Computed values

formula  symmetry  system  functional  remark  quadrupole interaction constant eQV_zz/h for zirconium-91 [MHz]  electric field gradient asymmetry parameter
monoclinic ZrO2  P21/c  vacancy of O next to a vacancy of O, charge +1, spin 1/2, on the O site with 4 Zr at a mean 2.21 Å and the O site with 3 Zr at a mean 2.09 Å, about C1 symmetry, nucleus: Zr with 6 O at 2.03 to 2.26 Å, with the most spin  hybrid DFT (HSE06)  not checked against measurements  -54.8  0.54
HfZrO4  Pc  Ti on Hf's site, polar orthorhombic phase, Hf and Zr in alternate (001) planes, charge -2, spin 1, about C1 symmetry, nucleus: Zr with 7 O at 2.05 to 2.34 Å, 3.38 Å from the atom with the most spin  hybrid DFT (HSE06)  not checked against measurements  19.0  0.82